According to HSE06, ScIBr in No. 160 has a calculated least direct gap of 1.36 eV.

At the r2SCAN level, Ni₃Mn₂Si₃ in No. 62 shows a density of 6.30 g/cm³, an energy above competing phases of 114 meV/atom, a cohesive energy of 4.70 eV/atom and a states at Fermi level of 0.50 per eV per atom.

At the r2SCAN level, PdAgF₃ in No. 167 shows a volume of 13.9 Å³ per atom.

According to r²SCAN+rVV10, RhZrSbSe5 in Pm has a formation energy of -0.84 eV per atom.

According to r²SCAN+U, Mo₂Fe₂NiMgO₈ in No. 12 has a density of 5.45 g/cm³ and an energy above competing phases of 13 meV/atom.

At the r2SCAN level, Bi₈Ba₂₁Br₁₈(110) in No. 225 (remark: may be polar) shows a surface energy of 0.36 J/m².

According to r²SCAN+U, Re₃Ti₅Sr₈O₂₄ in No. 83 has a formation energy of -3.07 eV per atom.

According to a test of r²SCAN+U's magnetic order (no splitting calculated), iron tetrafluoride in No. 14 has a mean altermagnetic splitting in HSE06 of 0.000 eV.

According to r2SCAN, IrSr₃O₅ in No. 15 (remark: the magnetic order is undecided) has a largest atomic moment of 0.47 μB, a magnetisation of 0.03 T and a lead of parallel spins over the best other order of 0.0 meV per magnetic atom.

At the r2SCAN level, LaSc2Ge3 in P21 shows a magnetic moment of 0.00 μB per atom.

According to r²SCAN+rVV10, ZnTiSb2O6 in Pc has a density of 5.63 g/cm³, an energy above competing phases of 69 meV/atom and a cohesive energy of 4.94 eV/atom.

At the r2SCAN level, AlGe₂N₃ in No. 29 shows a density of 4.71 g/cm³ and a cohesive energy of 4.83 eV/atom.

At the r2SCAN level, Al₂Mg₂O₅ in No. 74 shows a density of 3.60 g/cm³, an energy above competing phases of 36 meV/atom and a cohesive energy of 5.91 eV/atom.

According to r2SCAN, NbTaZr₄N₆ in No. 160 has a shear modulus of 179 GPa and a Young's modulus of 443 GPa.

At the r2SCAN level, IrZr₄Si₄(114) in No. 12 shows a surface energy of 1.81 J/m².

At the r2SCAN level, V₂Pd₃Se₈ in No. 55 shows a shear modulus of 16 GPa and a Young's modulus of 41 GPa.

At the r2SCAN level, V₂Nb₃N₆(0001) in No. 193 shows a surface energy of 1.67 J/m².

According to r²SCAN+rVV10, SnN₂O₆ in No. 11 has a magnetic moment of 0.00 μB per atom.

According to r2SCAN, PtCoFe₆ in No. 123 has a volume of 12.2 Å³ per atom.

According to r²SCANh, MgZnS2 in P41212 has a magnetic moment of 0.00 μB per atom.

According to r2SCAN, germanium disulfide in No. 137 has a density of 3.25 g/cm³, an energy above competing phases of 40 meV/atom and a cohesive energy of 3.62 eV/atom. Experiment gives GeS2 (orthorhombic, Fdd2) a density of 3.01 g/cm³ (298 K). Experiment gives GeS2 (phase not stated) a cohesive energy of 3.63 eV per atom (heats of formation).

According to r²SCAN+rVV10, AlCuYP in No. 115 has a density of 4.78 g/cm³, an energy above competing phases of 41 meV/atom, a cohesive energy of 4.96 eV/atom and a states at Fermi level of 0.17 per eV per atom.

At the r²SCAN+rVV10 level, BeCd₂HgTe₄ in No. 143 shows a calculated least direct gap of 0.37 eV.

According to r2SCAN, Be₁₂Ta₃C₁₀ in No. 25 has a volume of 7.9 Å³ per atom.